Calculated properties

| Compound | Symmetry | Theory | Remark | Energy of mixing from Sn2SiSe3S and Sn2SiTe3S in the Cm structure [meV/atom] |
|---|---|---|---|---|
| Sn2SiTeSe2S | Cm | HSE06 | doubtful: the cell and its end members may not have kept one structure | -9.906 |